DFT results

- tetragonal bismuth(III) oxybromide: a calculation of effective masses (r²SCAN on HSE06+D3's structure, without spin-orbit coupling) mean hole mass 1.04 mₑ, density-of-states mass of the electrons 0.42 mₑ, electron mass in the lightest direction 0.28 mₑ, electron mass in the heaviest direction 0.97 mₑ, electrons' distance to the next band at their edge 0.49 eV, density-of-states mass of the holes 3.10 mₑ
- Tl2PbSe2 (R-3m): r²SCAN+rVV10, averaged at 300 K mean hole mass 0.14 mₑ
- Tl2PbHfS4 (C2/c): r²SCAN+rVV10, averaged at 300 K mean hole mass 0.40 mₑ
- Ga7Sb5Se2I2 (Imm2): r²SCAN+rVV10, averaged at 300 K mean hole mass 0.18 mₑ
- BaCd2As2 (P-3m1): r²SCAN+rVV10, averaged at 300 K mean hole mass 0.25 mₑ
- LiSrSb (Pnma): r²SCAN, averaged at 300 K mean hole mass 0.35 mₑ
- PtSeS (F-43m): r²SCAN+rVV10, averaged at 300 K mean hole mass 2.542 mₑ
- LiScAs2O7 (C2): a calculation of effective masses (r²SCAN on HSE06's structure, without spin-orbit coupling) mean hole mass 3.95 mₑ, density-of-states mass of the electrons 0.62 mₑ, electron mass in the lightest direction 0.45 mₑ, electron mass in the heaviest direction 0.87 mₑ, electrons' distance to the next band at their edge 1.28 eV, density-of-states mass of the holes 4.77 mₑ
- MgHgSe2 (I-42d): r²SCAN+rVV10, averaged at 300 K mean hole mass 1.00 mₑ
- NaAg3Br4 (Pm-3m): r²SCAN+rVV10, averaged at 300 K mean hole mass 0.77 mₑ
- antimony telluride iodide (P3m1): r²SCAN+rVV10, averaged at 300 K mean hole mass 0.64 mₑ
- ZrI2 (Pmn21): r²SCAN, averaged at 300 K mean hole mass 0.83 mₑ
- BiCl3 (R-3c): r²SCAN+D4, averaged at 300 K mean hole mass 0.44 mₑ
- LiMgInTeO6 (R3): a calculation of effective masses (r²SCAN on HSE06's structure, without spin-orbit coupling) mean hole mass 6.86 mₑ, density-of-states mass of the electrons 0.39 mₑ, electron mass in the lightest direction 0.36 mₑ, electron mass in the heaviest direction 0.42 mₑ, electrons' distance to the next band at their edge 4.51 eV, density-of-states mass of the holes 16.77 mₑ
- InGa2Se3 (Cm): r²SCAN, averaged at 300 K mean hole mass 0.49 mₑ
- ReAlSi (P4/nmm): r²SCAN+rVV10, averaged at 300 K mean hole mass 0.37 mₑ